First-principles data

We ran HSE06 on AlCuSe5Si2Te in P2, no. 3 and found that its computed band gap is 1.82 eV.
We ran HSE06 on Ca5LiO9V3 in P1, no. 1 and found that its computed minimum direct energy gap is 2.13 eV, its ρ is 3.97 g/cm³ and its energy above the lowest-energy combination of other phases is 66 meV atom⁻¹.